Computed values

Compound, Symmetry, System, Theory, Remark, Result
zinc-blende aluminium phosphide, -, "Sn on the P site, charge state +1, 2 unpaired electrons, free-carrier scattering neglected, defect concentration 1 × 10²⁰ cm⁻³", r2SCAN + T-matrix and Boltzmann transport, "this method missed its lab check on dopants that give free carriers; the defect's scattering is probably a little low; leaves out scattering by the defect's spin or reorientation; rough, as its electronic state depends on the k-points", phonon thermal conductivity at 300 K with defect-induced force-constant changes but no mass difference 33.3 W/(m·K)
wurtzite gallium(III) nitride, -, "As at an interstitial site, direction-averaged, defect charge +3, carrier-phonon scattering not included", HSE06 (partly with r2SCAN force constants) + T-matrix and Boltzmann transport, the same calculation in r2SCAN missed its lab check on dopants that give free carriers; the defect's scattering is probably a little low, "lattice thermal conductivity at 300 K for a defect concentration of 1 × 10¹⁷ cm⁻³ 238 W/(m·K); phonon thermal conductivity at 300 K and a defect density of 1 × 10¹⁸ cm⁻³ 229 W/(m·K); κph (T = 300 K, n_def = 1 × 10¹⁹ cm⁻³) 178 W/(m·K); lattice thermal conductivity κL (300 K, 1e20 defects/cm³) 84.9 W/(m·K)"
3C-silicon carbide, -, "N at an interstitial site, charge state +1, 2 unpaired electrons, free-carrier scattering neglected, defect concentration 1 × 10²⁰ cm⁻³", HSE06 (partly with r2SCAN force constants) + T-matrix and Boltzmann transport, "the same calculation in r2SCAN missed its lab check on dopants that give free carriers; the defect's scattering is probably a little low; leaves out scattering by the defect's spin or reorientation; may not be converged in the phonon mesh; from a small supercell, whose images affect the defect strongly", phonon thermal conductivity at 300 K including only the defect's force-constant perturbation and not its mass 294 W/(m·K)
cubic zinc telluride, -, "Al on the Zn site, q = +1, defect density 1×10²⁰ cm⁻³, without phonon-carrier scattering", HSE06 (partly with r2SCAN force constants) + T-matrix and Boltzmann transport, the same calculation in r2SCAN missed its lab check on dopants that give free carriers; the defect's scattering is probably a little low, "lattice thermal conductivity (T = 300 K, boundary mean free path Λb = 20 nm) 2.70 W/(m·K); lattice thermal conductivity (T = 300 K, boundary mean free path Λb = 100 nm) 5.69 W/(m·K); lattice thermal conductivity (T = 300 K, boundary mean free path Λb = 1000 nm) 11.3 W/(m·K)"
wurtzite aluminum nitride, -, "Zr on the Al site, orientation-averaged, defect charge -1, spin moment 2 μB, neglecting scattering by free electrons and holes", PBEsol (partly with r2SCAN force constants) + T-matrix and Boltzmann transport, "the same calculation in r2SCAN missed its lab check on dopants that give free carriers; the defect's scattering is probably a little low; leaves out scattering by the defect's spin or reorientation; from a small supercell, whose images affect the defect strongly", "lattice thermal conductivity at 300 K for a defect concentration of 1 × 10¹⁷ cm⁻³ 311 W/(m·K); phonon thermal conductivity at 300 K and a defect density of 1 × 10¹⁸ cm⁻³ 296 W/(m·K); κph (T = 300 K, n_def = 1 × 10¹⁹ cm⁻³) 226 W/(m·K); lattice thermal conductivity κL (300 K, 1e20 defects/cm³) 105 W/(m·K); phonon thermal conductivity at 300 K and a defect density of 1 × 10²¹ cm⁻³ 32.6 W/(m·K)"
ZnInGaO4 (indium gallium zinc oxide), No. 160, "Be on the Ga site, ordered structure, charge state +1, phonon-carrier scattering neglected, defect concentration 1×10²⁰ cm⁻³, directionally averaged", HSE06 (partly with r2SCAN force constants) + T-matrix and Boltzmann transport, "the same calculation in r2SCAN missed its lab check on dopants that give free carriers; the defect's scattering is probably a little low; the real, disordered material conducts heat much less well", "lattice thermal conductivity (T = 300 K, boundary mean free path Λb = 20 nm) 4.75 W/(m·K); lattice thermal conductivity (T = 300 K, boundary mean free path Λb = 100 nm) 7.68 W/(m·K); lattice thermal conductivity (T = 300 K, boundary mean free path Λb = 1000 nm) 12.5 W/(m·K)"
bixbyite In2O3, Ia-3, "Co on In's site, S6-symmetric In site, charge +1, 1 unpaired electron, no free-carrier scattering", PBEsol (partly with r2SCAN force constants) + T-matrix and Boltzmann transport, the same calculation in r2SCAN missed its lab check on dopants that give free carriers; the defect's scattering is probably a little low; leaves out scattering by the defect's spin or reorientation; the change in the bonds probably reaches beyond the atoms calculated; sensitive to a small gap between the defect's levels, "lattice thermal conductivity at 300 K for a defect concentration of 1 × 10¹⁷ cm⁻³ 12.8 W/(m·K); phonon thermal conductivity at 300 K and a defect density of 1 × 10¹⁸ cm⁻³ 12.8 W/(m·K); κph (T = 300 K, n_def = 1 × 10¹⁹ cm⁻³) 12.7 W/(m·K); lattice thermal conductivity κL (300 K, 1e20 defects/cm³) 12.0 W/(m·K); phonon thermal conductivity at 300 K and a defect density of 1 × 10²¹ cm⁻³ 9.05 W/(m·K)"
alpha-germanium, -, "substitutional Co, charge 0, 1 unpaired e⁻, defect conc. 1E20/cm³", PBEsol (partly with r2SCAN force constants) + T-matrix and Boltzmann transport, "the same calculation in r2SCAN missed its lab check; leaves out scattering by the defect's spin or reorientation; from a small supercell, whose images affect the defect strongly; the host's gap nearly or wholly closes in this functional; sensitive to a small gap between the defect's levels", "lattice thermal conductivity (T = 300 K, boundary mean free path Λb = 20 nm) 5.50 W/(m·K); lattice thermal conductivity (T = 300 K, boundary mean free path Λb = 100 nm) 10.0 W/(m·K); lattice thermal conductivity (T = 300 K, boundary mean free path Λb = 1000 nm) 16.7 W/(m·K)"
monoclinic gallia, -, "vanadium on the Ga site, q = +2 defects on Ga(oct) sites at 1E20/cm³, excl. free-carrier scattering, directional avg.", PBEsol (partly with r2SCAN force constants) + T-matrix and Boltzmann transport, the same calculation in r2SCAN missed its lab check on dopants that give free carriers; the change in the bonds probably reaches beyond the atoms calculated, LTC at 300 K with the defect modelled solely by its mass difference ΔM 16.8 W/(m·K)
c-boron nitride, -, "Mg at an interstitial site, neutral defects at 1e20 cm⁻³", HSE06 (partly with r2SCAN force constants) + T-matrix and Boltzmann transport, "the same calculation in r2SCAN missed its lab check; from a small supercell, whose images affect the defect strongly", "lattice thermal conductivity (T = 300 K, boundary mean free path Λb = 20 nm) 48.1 W/(m·K); lattice thermal conductivity (T = 300 K, boundary mean free path Λb = 100 nm) 95.8 W/(m·K); lattice thermal conductivity (T = 300 K, boundary mean free path Λb = 1000 nm) 149 W/(m·K)"
AlSb (aluminum antimonide), No. 216, "O on the Sb site, 1×10²⁰ cm⁻³ defects in the +1 charge state, O displaced from the lattice site on relaxation, without phonon–carrier scattering", r2SCAN + T-matrix and Boltzmann transport, this method missed its lab check on dopants that give free carriers; the defect's scattering is probably a little low, phonon thermal conductivity at 300 K with defect-induced force-constant changes but no mass difference 13.5 W/(m·K)
monoclinic zirconium oxide, -, "Si on the Zr site, charge state 0, optimized geometry with off-center Si, 1E20 defects/cc, directional average", PBEsol (partly with r2SCAN force constants) + T-matrix and Boltzmann transport, the same calculation in r2SCAN missed its lab check; the host's anharmonic force constants fit less well than usual, LTC at 300 K with the defect modelled solely by its mass difference ΔM 10.4 W/(m·K); phonon thermal conductivity at 300 K with defect-induced force-constant changes but no mass difference 8.11 W/(m·K)
zinc-blende GeSi, -, "Pt at an interstitial site, ordered model, charge q = 0", HSE06 (partly with r2SCAN force constants) + T-matrix and Boltzmann transport, "the same calculation in r2SCAN missed its lab check; may not be converged in the phonon mesh; from a small supercell, whose images affect the defect strongly; the real, disordered material conducts heat much less well; rough, as an atom is too loosely held to be harmonic", "lattice thermal conductivity at 300 K for a defect concentration of 1 × 10¹⁷ cm⁻³ 130 W/(m·K); phonon thermal conductivity at 300 K and a defect density of 1 × 10¹⁸ cm⁻³ 115 W/(m·K); κph (T = 300 K, n_def = 1 × 10¹⁹ cm⁻³) 75.9 W/(m·K); lattice thermal conductivity κL (300 K, 1e20 defects/cm³) 29.3 W/(m·K)"
cubic boron phosphide, -, "Ta at an interstitial site, q = +1, defect density 1×10²⁰ cm⁻³, without phonon-carrier scattering", HSE06 (partly with r2SCAN force constants) + T-matrix and Boltzmann transport, "the same calculation in r2SCAN missed its lab check on dopants that give free carriers; from a small supercell, whose images affect the defect strongly", phonon thermal conductivity at 300 K including only the defect's force-constant perturbation and not its mass 121 W/(m·K)
B1 magnesia, -, "Al at an interstitial site, charge state +1, free-carrier scattering neglected", r2SCAN + T-matrix and Boltzmann transport, this method missed its lab check on dopants that give free carriers; the defect's scattering is probably a little low, "lattice thermal conductivity at 300 K for a defect concentration of 1 × 10¹⁷ cm⁻³ 53.7 W/(m·K); phonon thermal conductivity at 300 K and a defect density of 1 × 10¹⁸ cm⁻³ 53.1 W/(m·K); κph (T = 300 K, n_def = 1 × 10¹⁹ cm⁻³) 48.4 W/(m·K); lattice thermal conductivity κL (300 K, 1e20 defects/cm³) 30.0 W/(m·K); phonon thermal conductivity at 300 K and a defect density of 1 × 10²¹ cm⁻³ 11.6 W/(m·K)"
monoclinic hafnium dioxide, No. 14, "Mn on the Hf site, charge state -2, 5 unpaired electrons, free-carrier scattering neglected, defect concentration 1 × 10²⁰ cm⁻³, directionally averaged", r2SCAN + T-matrix and Boltzmann transport, this method missed its lab check on dopants that give free carriers; the defect's scattering is probably a little low; leaves out scattering by the defect's spin or reorientation; the host's anharmonic force constants fit less well than usual, "lattice thermal conductivity (T = 300 K, boundary mean free path Λb = 20 nm) 4.90 W/(m·K); lattice thermal conductivity (T = 300 K, boundary mean free path Λb = 100 nm) 7.42 W/(m·K); lattice thermal conductivity (T = 300 K, boundary mean free path Λb = 1000 nm) 10.2 W/(m·K)"